Simulation summary

iron diboride [P6/mmm] by PET-OMat-S (machine-learned potential) -> formation energy from the elements -0.1 eV/atom
Ti2Fe2Rh2GaAl [P-4m2] by LDA (remark: doubtful: it includes the strain energy of another functional's geometry) -> formation energy from the elements -0.8 eV/atom